formula & symmetry & case & functional & remark & mean initial-state Mo 3d binding energy shift of 3 atoms at 1.9 Å from the defect centre, relative to the pristine crystal [eV] & mean initial-state S 2p binding energy shift of 6 atoms at 3.4 Å from the defect centre, relative to the pristine crystal [eV] & mean initial-state S 2p binding energy shift of 5 atoms at 3.7 Å from the defect centre, relative to the pristine crystal [eV] & mean initial-state Mo 3d binding energy shift of 5 atoms at 4.9 Å from the defect centre, relative to the pristine crystal [eV] \\
\hline
molybdenite (moly disulfide) & #194 & P$_\text{S}$-N$_\text{S}$ pair, 2H polytype, experimental lattice constants, charge state 0 & r2SCAN & such values missed their lab check, which had only other elements & -0.11 & -0.04 & 0.01 & -0.08 \\